First-principles data

r2SCAN meta-GGA run on wurtz-stannite Ag2CdS4Si finished: crystallographic density D_x = 4.52 g/cm^3, signed distance to the hull of all other phases (positive above) = -13 meV atom⁻¹, cohesive energy E_c = 3.49 eV atom⁻¹
r²SCAN+rVV10 run on Hg5SeS4 (P3m1) finished: crystallographic density D_x = 7.65 g/cm^3, signed distance to the hull of all other phases (positive above) = 45 meV atom⁻¹, cohesive energy E_c = 2.07 eV atom⁻¹
r2SCAN meta-GGA run on O10Sr4Ti3 (I4/mmm, no. 139) finished: crystallographic density D_x = 5.06 g/cm^3, signed distance to the hull of all other phases (positive above) = -1 meV atom⁻¹, cohesive energy E_c = 6.33 eV atom⁻¹
r²SCAN+rVV10 run on thortveitite-type Ca2As2O7 (C2/m) finished: crystallographic density D_x = 3.63 g/cm^3, signed distance to the hull of all other phases (positive above) = 21 meV atom⁻¹, cohesive energy E_c = 5.08 eV atom⁻¹
r²SCAN+rVV10 run on ordered Mg0.75Zn0.25S (P-43m, no. 215) finished: crystallographic density D_x = 2.56 g/cm^3, signed distance to the hull of all other phases (positive above) = 54 meV atom⁻¹, cohesive energy E_c = 3.89 eV atom⁻¹
r2SCAN meta-GGA run on NiPrSi2 (Cmcm, no. 63) finished: crystallographic density D_x = 6.08 g/cm^3, signed distance to the hull of all other phases (positive above) = -33 meV atom⁻¹, density of states at the Fermi level = 0.41 per eV per atom
r2SCAN meta-GGA run on Be35MoSe36 (Cm) finished: crystallographic density D_x = 4.18 g/cm^3, signed distance to the hull of all other phases (positive above) = 118 meV atom⁻¹, cohesive energy E_c = 4.00 eV atom⁻¹
r2SCAN meta-GGA run on B3MnTa (Cmcm, no. 63), NM calculation finished: crystallographic density D_x = 10.24 g/cm^3, cohesive energy E_c = 6.48 eV atom⁻¹, density of states at the Fermi level = 0.361 per eV per atom
r2SCAN meta-GGA run on GeO72Sr11V24 (Pm, no. 6) finished: crystallographic density D_x = 4.20 g/cm^3, signed distance to the hull of all other phases (positive above) = 20 meV atom⁻¹, cohesive energy E_c = 5.92 eV atom⁻¹
GGA-PBEsol run on Al7Ti6 (R-3m, no. 166) finished: crystallographic density D_x = 3.84 g/cm^3, signed distance to the hull of all other phases (positive above) = 60 meV atom⁻¹, density of states at the Fermi level = 0.63 per eV per atom
r2SCAN meta-GGA run on GaGd3O6 (Cmc21, no. 36) finished: crystallographic density D_x = 7.64 g/cm^3, signed distance to the hull of all other phases (positive above) = -9 meV atom⁻¹, cohesive energy E_c = 6.54 eV atom⁻¹
r2SCAN meta-GGA run on O5SiV2 (P-1, no. 2) finished: crystallographic density D_x = 4.21 g/cm^3, signed distance to the hull of all other phases (positive above) = 19 meV atom⁻¹, cohesive energy E_c = 6.30 eV atom⁻¹
r2SCAN meta-GGA run on Al3TiZr2 (P63/mmc, no. 194) finished: crystallographic density D_x = 4.67 g/cm^3, signed distance to the hull of all other phases (positive above) = 33 meV atom⁻¹, cohesive energy E_c = 4.95 eV atom⁻¹, density of states at the Fermi level = 0.80 per eV per atom
r2SCAN meta-GGA run on La4Pd8Au16H (P4/mmm), no spin finished: crystallographic density D_x = 14.02 g/cm^3, cohesive energy E_c = 4.16 eV atom⁻¹, density of states at the Fermi level = 0.264 per eV per atom
r2SCAN meta-GGA run on In3Rh (P42/mnm, no. 136) finished: crystallographic density D_x = 8.37 g/cm^3, signed distance to the hull of all other phases (positive above) = -47 meV atom⁻¹, cohesive energy E_c = 3.55 eV atom⁻¹, density of states at the Fermi level = 0.19 per eV per atom
r²SCAN+U+rVV10 run on Br4Fe3O4Sb2 (Cmce, no. 64) finished: crystallographic density D_x = 4.68 g/cm^3, signed distance to the hull of all other phases (positive above) = -2 meV atom⁻¹
r2SCAN meta-GGA run on Hg2GeSiP4 (I-4) finished: crystallographic density D_x = 5.98 g/cm^3, signed distance to the hull of all other phases (positive above) = 5 meV atom⁻¹, cohesive energy E_c = 2.94 eV atom⁻¹
r2SCAN meta-GGA run on rubidium hexafluorohafnate(IV) (Rb2HfF6) (P-3m1, no. 164) finished: crystallographic density D_x = 4.99 g/cm^3, signed distance to the hull of all other phases (positive above) = -20 meV atom⁻¹, cohesive energy E_c = 5.16 eV atom⁻¹
r²SCAN+rVV10 run on In2Li2S6Si (Cc, no. 9) finished: crystallographic density D_x = 3.22 g/cm^3, signed distance to the hull of all other phases (positive above) = -16 meV atom⁻¹, cohesive energy E_c = 3.92 eV atom⁻¹ [measured: density 3.203 g/cm³ (monoclinic, from X-ray cell)]
r2SCAN meta-GGA run on AgRh4Sc5 (P4/mmm, no. 123) finished: crystallographic density D_x = 7.17 g/cm^3, signed distance to the hull of all other phases (positive above) = 0 meV atom⁻¹, cohesive energy E_c = 5.39 eV atom⁻¹, density of states at the Fermi level = 0.38 per eV per atom
r²SCAN+rVV10 run on CCoY (P42/mmc, no. 131) finished: crystallographic density D_x = 5.84 g/cm^3, signed distance to the hull of all other phases (positive above) = -36 meV atom⁻¹, cohesive energy E_c = 6.06 eV atom⁻¹, density of states at the Fermi level = 0.24 per eV per atom
r2SCAN meta-GGA run on spinel AgCr4InS8 finished: crystallographic density D_x = 4.24 g/cm^3, signed distance to the hull of all other phases (positive above) = -41 meV atom⁻¹, cohesive energy E_c = 4.01 eV atom⁻¹
r²SCAN+rVV10 run on Ga2S2Te (I41md, no. 109) finished: crystallographic density D_x = 4.34 g/cm^3, signed distance to the hull of all other phases (positive above) = -18 meV atom⁻¹, cohesive energy E_c = 3.63 eV atom⁻¹
r²SCAN+rVV10 run on ordered SrZr0.75Ti0.25O3 (P-1, no. 2) finished: crystallographic density D_x = 5.39 g/cm^3, signed distance to the hull of all other phases (positive above) = 15 meV atom⁻¹, cohesive energy E_c = 6.83 eV atom⁻¹